formula & symmetry & case & functional & remark & result \\
\hline
Pb3Ca & Pm-3m & r2SCAN lattice parameters and atomic positions & r2SCAN + Boltzmann transport with a constant relaxation time & this method missed its lab check on Hall coefficients for a constant mean free path; the lattice has imaginary phonons at 295 K in one or more functionals & ordinary weak-field Hall coefficient at 295 K (negative if electron-like) -8.16 ×10⁻¹⁰ m³/C \\
elementary step Al(C2H5)3Cl* + RhCl2* → Al(C2H5)2Cl* + Rh(C2H5)Cl2* on Al/Rh-terminated RhAl(110) & - & - & rev-vdW-DF2 & this method missed its lab check; the saddle is only one stage's, and another may be higher; DFT didn't follow the whole path & activation barrier from the separately adsorbed reactants 0.76 eV \\
diamond cubic Si & Fd-3m & Fe on Si's site, charge -1, spin 5/2, about Td symmetry, nucleus: Si with 4 Si at 2.35 to 2.36 Å, 5.94 Å from the atom with the most spin, mean of 12 alike & DD-PBE0 on HSE06 geometries & - & net spin on the atom (in its Voronoi cell) 0.021 electrons \\
initially bare rutile SnO2(110) surface at HCl coverage of 4.7 nm⁻² & - & simulation cell with a 1.29 nm² cross-section parallel to the surface & r2SCAN+rVV10 & sensitive to the slab's thickness & number of broken back bonds in the cell 0.0 \\
w-aluminum nitride & - & Ge_Al-Si_Al pair, most stable geometry for each charge state & HSE06 & the pair may not be bound; its two charges lie on unlike sites or axes; not checked against measurements & transition level above valence band (+2/0) 4.10 eV; pressure coefficient of the transition level's height above the valence band (+2/0) 22 meV/GPa; pressure coefficient of the transition level's depth below the conduction band (+2/0) 21 meV/GPa \\
Ti-for-S substitution in a freestanding 1T-phase SnS2 monolayer & - & - & HSE06 & the same atoms are lower as another defect; such sites, shapes and spins missed their lab check & net spin moment (charge 0) 2 μB; distance from the Ti atom to its nearest neighbour, S (charge 0) 2.38 Å; Bader charge of the Ti atom (charge 0) 1.55 e; net spin moment (charge -1) 1 μB; distance from the Ti atom to its nearest neighbour, S (charge -1) 2.39 Å; height of the Ti atom above the sheet's outer atomic plane (charge -1) 0.16 Å \\
the reaction Ni(acac)2(g) + 2 SiH3N(CH3)2(g) → NiSi2(s) + 2 CH3C(O)CHCCH2(g) + 2 CH3NCH2(g) + 3 H2(g) + 2 H2O(g) & - & acac: acetylacetonate & optB88-vdW//rev-vdW-DF2 & this method missed its lab check, putting depositions too far uphill & electronic reaction energy 5.34 eV; reaction free energy with each gas at 1 bar (200 °C) 0.51 eV; reaction free energy with each gas at 1 bar (300 °C) -0.37 eV; reaction free energy with each gas at 1 bar (400 °C) -1.27 eV \\
HfHN(ads) → HfH(ads) + N(ads) on HfN(100) (Hf/N termination) & - & - & rev-vdW-DF2 & this method missed its lab check; the program warned about an electronic state; the saddle has no imaginary mode on a rigid slab; the top lies below the separated reactants or products & activation barrier from the adsorbed reactant 2.80 eV \\
the gas-phase dissociative ionization e⁻ + GeHMe2 → GeHMe + CH3⁺ + 2 e⁻ & - & - & ωB97M-V//ωB97X-D3(BJ) & not checked against measurements & thermochemical threshold energy at 0 K 11.80 eV \\
a free-standing (-111) film of 6 cation layers cut from monoclinic (P21/c) HfO2 & - & bare, doped with 1 Be for Hf and 1 O vacancy per 44 Å² cell, dopants in the middle layers & r2SCAN+rVV10 & not checked against measurements & solution energy (taking up wurtzite BeO and giving off monoclinic HfO2) 3.384 eV per Be; magnitude of the change on doping in the vacuum-level step 0.38 eV \\
gas-phase reaction Al(CH3CH(CH3)O)(CH3)2 + Si(OH)(CH3)(OSiH3)2 → Al(OSi(CH3)(OSiH3)2)(CH3CH(CH3)O)(CH3) + CH4 & - & second reactant: a molecular model of a silanol beside a methyl; surface modeled: a low-k organosilicate & ωB97M-V//ωB97X-D3(BJ) & not checked against measurements & activation enthalpy at 298 K (from separated reactants, singlet path) -44.1 kJ/mol \\
monoclinic (P21/c) HfO2 with Y on 18.8% of the cation sites and compensating vacancies on 4.69% of the O sites & - & stress-free, one quasi-random Hf26Y6O61 cell & PBEsol & not checked against measurements; the polar phase is strongly distorted & energy relative to the polar Pca21 phase -14.9 meV per formula unit \\
Y-substituted Al0.83Sc0.17N in the zinc blende structure, with an Y cation site fraction of 16.7% & - & stress-free, Al32Sc8Y8N48 SQS supercell, one configuration & r2SCAN+rVV10 & - & effective coordination number of N 3.7; mean bond length of N 1.963 Å \\
Ag_6 cluster on the clean GaAs(110) surface & - & lowest-energy structure lying parallel to the surface & r2SCAN+rVV10 & the flat form isn't level & shortest Ag-Ag distance within the cluster 2.71 Å; shortest distance to a surface As atom 2.53 Å; net Bader charge on the cluster 0.26 e; net Hirshfeld spin moment on the cluster 0.0 μB; adhesion energy against the free cluster frozen in this shape (positive if bound) 8.32 eV \\
NO* adlayer on HfSi(210) (Si termination, b < c < a) & - & 1.07 nm² of surface per periodic cell & rev-vdW-DF2 & at best metastable in rev-vdW-DF2 & work function (7.5 per nm²) 6.30 eV; mean Bader charge per adsorbate (7.5 per nm²) -1.83 e \\
Σ85 (760)[001] symmetric tilt grain boundary in fcc Cu & - & - & RPBE & not checked against measurements; a lower structure may exist; may depend on the cell's size & work of separation 2.38 J/m² \\
Mo(N(CH3)2)3 adsorbed on Mo(110) & - & - & optB88-vdW//rev-vdW-DF2 & the same calculation in rev-vdW-DF2 missed its lab check & formation energy (against Mo(s), CH4(g), NH3(g) and H2(g)) 2.79 eV \\
AlAu & P21/m & point defect V_Al, 2e Al sublattice, 1st-neighbour Au at 2.59 Å, β = 92° & r2SCAN + defect scattering theory & not checked against measurements & residual resistivity in the dilute limit (averaged over directions) 12.2 μΩ cm per at.%; residual resistivity in the dilute limit (along a) 19.8 μΩ cm per at.%; residual resistivity in the dilute limit (along b) 10.6 μΩ cm per at.%; residual resistivity in the dilute limit (along c) 6.28 μΩ cm per at.% \\
gas-phase DI channel e⁻ + C2H → 2e⁻ + CH⁺ + C & - & parent molecule: ethynyl radical & B2GP-PLYP-D3(BJ)//ωB97X-D3(BJ) & not checked against measurements & thermochemical threshold energy at 0 K 18.27 eV \\
layered hexagonal phase of AlN containing magnesium at 8.33% and titanium at 8.33% of the cation sites, constrained to stay flat & - & film constrained in plane to the (0001) net of the wurtzite phase, equibiaxial strain 0%, alloy modeled by one Al40Mg4Ti4N48 SQS & PBEsol & not checked against measurements & lattice constant a 3.156 Å; lattice constant c 4.401 Å \\
Me3Al on the unpassivated Ta(110) surface & - & molecular adsorption, coverage 0.81 nm⁻² & vdW-DF2 & the same calculation in r2SCAN+rVV10 missed its lab check; counts from the monomer, though the vapour can be largely dimers; at best metastable, as a reacted form is lower in r2SCAN+rVV10 & adsorption energy (negative if bound) -0.78 eV \\
a free-standing (-101) film of 8 cation layers cut from monoclinic (P21/c) HfO2 & - & with 1 × (O added as a peroxide) on each face per 35 Å² cell & r2SCAN+rVV10 & not checked against measurements; rough & energy of a triplet state above the singlet 3.4 eV \\
isolated neutral Cl–V atom pair & - & lowest-lying state found, central collision (b = 0), energy in the centre-of-mass frame & scalar-relativistic LDA & not checked against measurements & distance of closest approach (at 1 eV) 1.567 Å; distance of closest approach (at 3 eV) 1.508 Å; distance of closest approach (at 10 eV) 1.372 Å; distance of closest approach (at 30 eV) 1.175 Å; distance of closest approach (at 100 eV) 0.913 Å; distance of closest approach (at 300 eV) 0.700 Å \\
an isolated pair of neutral Ca atoms & - & lowest electronic state found, relative to the separate atoms & scalar-relativistic CCSD(T) & not checked against measurements & interaction energy (1.2 Å apart) 48.02 eV; interaction energy (1.3 Å apart) 34.76 eV; interaction energy (1.4 Å apart) 25.44 eV; interaction energy (1.5 Å apart) 18.77 eV; interaction energy (1.8 Å apart) 8.406 eV; interaction energy (2 Å apart) 5.528 eV \\